r2SCAN gives Sr$_3$Pt$_7$In$_2$ (R$\bar{3}$m, no. 166) a σ$_{abs}$/V for a small spherical nanoparticle in water at λ = 400–700 nm of 20 μm²/μm³ and a σ$_{abs}$/V for a small spherical nanoparticle in water at λ = 700–1350 nm of 4.8 μm²/μm³. r²SCAN+U predicts that MnSbO$_4$ (I4$_1$md, no. 109) has a σ$_{abs}$/V for a small spherical nanoparticle in water at λ = 400–700 nm of 3.6 μm²/μm³ and a σ$_{abs}$/V for a small spherical nanoparticle in water at λ = 700–1350 nm of 5.2 μm²/μm³. r2SCAN gives Sc$_4$Zn$_3$Sn (R$\bar{3}$m, no. 166) a σ$_{abs}$/V for a small spherical nanoparticle in water at λ = 400–700 nm of 16 μm²/μm³ and a σ$_{abs}$/V for a small spherical nanoparticle in water at λ = 700–1350 nm of 4.1 μm²/μm³. r2SCAN predicts that L12 VPt$_3$ has a σ$_{abs}$/V for a small spherical nanoparticle in water at λ = 400–700 nm of 7.6 μm²/μm³ and a σ$_{abs}$/V for a small spherical nanoparticle in water at λ = 700–1350 nm of 3.5 μm²/μm³. r²SCAN+rVV10 gives Ba$_4$NTe$_2$ (I4/mmm, no. 139) a σ$_{abs}$/V for a small spherical nanoparticle in water at λ = 400–700 nm of 6.2 μm²/μm³ and a σ$_{abs}$/V for a small spherical nanoparticle in water at λ = 700–1350 nm of 19 μm²/μm³. r2SCAN gives Ca$_4$Cd$_3$In (I4/mmm, no. 139) a σ$_{abs}$/V for a small spherical nanoparticle in water at λ = 400–700 nm of 29 μm²/μm³ and a σ$_{abs}$/V for a small spherical nanoparticle in water at λ = 700–1350 nm of 8.4 μm²/μm³. r2SCAN gives Ba$_2$BiO$_4$ (I4/mmm, no. 139) a σ$_{abs}$/V for a small spherical nanoparticle in water at λ = 400–700 nm of 3.5 μm²/μm³ and a σ$_{abs}$/V for a small spherical nanoparticle in water at λ = 700–1350 nm of 22 μm²/μm³. r2SCAN gives MnCoAl5 (P4/mmm) a σ$_{abs}$/V for a small spherical nanoparticle in water at λ = 400–700 nm of 14 μm²/μm³ and a σ$_{abs}$/V for a small spherical nanoparticle in water at λ = 700–1350 nm of 5.5 μm²/μm³. r2SCAN predicts that TiTa2Pt (Ama2) has a σ$_{abs}$/V for a small spherical nanoparticle in water at λ = 400–700 nm of 11 μm²/μm³ and a σ$_{abs}$/V for a small spherical nanoparticle in water at λ = 700–1350 nm of 2.8 μm²/μm³. r2SCAN predicts that Hf2ZnGa (P4/mmm) has a σ$_{abs}$/V for a small spherical nanoparticle in water at λ = 400–700 nm of 15 μm²/μm³ and a σ$_{abs}$/V for a small spherical nanoparticle in water at λ = 700–1350 nm of 5.8 μm²/μm³. r2SCAN gives Ag$_4$Sn (I4/m, no. 87) a σ$_{abs}$/V for a small spherical nanoparticle in water at λ = 400–700 nm of 18 μm²/μm³ and a σ$_{abs}$/V for a small spherical nanoparticle in water at λ = 700–1350 nm of 3.3 μm²/μm³. r2SCAN predicts that Y$_6$Ni$_2$Zn (Immm, no. 71) has a σ$_{abs}$/V for a small spherical nanoparticle in water at λ = 400–700 nm of 19 μm²/μm³ and a σ$_{abs}$/V for a small spherical nanoparticle in water at λ = 700–1350 nm of 5.3 μm²/μm³. r2SCAN gives CuAg$_2$ (P4/nmm, no. 129) a σ$_{abs}$/V for a small spherical nanoparticle in water at λ = 400–700 nm of 38 μm²/μm³ and a σ$_{abs}$/V for a small spherical nanoparticle in water at λ = 700–1350 nm of 0.62 μm²/μm³. r2SCAN predicts that TiPt$_2$Zn$_2$ (C2/m, no. 12) has a σ$_{abs}$/V for a small spherical nanoparticle in water at λ = 400–700 nm of 12 μm²/μm³ and a σ$_{abs}$/V for a small spherical nanoparticle in water at λ = 700–1350 nm of 4.0 μm²/μm³. r2SCAN predicts that LaGaGe (P3m1, no. 156) has a σ$_{abs}$/V for a small spherical nanoparticle in water at λ = 400–700 nm of 12 μm²/μm³ and a σ$_{abs}$/V for a small spherical nanoparticle in water at λ = 700–1350 nm of 5.4 μm²/μm³. r2SCAN predicts that ScCoC (C2/m, no. 12) has a σ$_{abs}$/V for a small spherical nanoparticle in water at λ = 400–700 nm of 16 μm²/μm³ and a σ$_{abs}$/V for a small spherical nanoparticle in water at λ = 700–1350 nm of 4.6 μm²/μm³.